First-principles data

Compound	Space group	Method	Result
Ir2TiZrSr	No. 119	r2SCAN meta-GGA	4d-projected electron count per Zr site in the occupied bands 3.1; occupied Zr 4d band center relative to the Fermi level -2.64 eV; 3d-projected electron count per Ti site in the occupied bands 2.8; occupied Ti 3d band center relative to the Fermi level -2.06 eV; 5d-projected electron count per Ir site in the occupied bands 8.1; occupied Ir 5d band center relative to the Fermi level -3.06 eV
Ir6FeMg	No. 123	r2SCAN meta-GGA	3d-projected electron count per Fe site in the occupied bands 6.5; occupied Fe 3d band center relative to the Fermi level -3.55 eV; 5d-projected electron count per Ir site in the occupied bands 8.0; occupied Ir 5d band center relative to the Fermi level -3.24 eV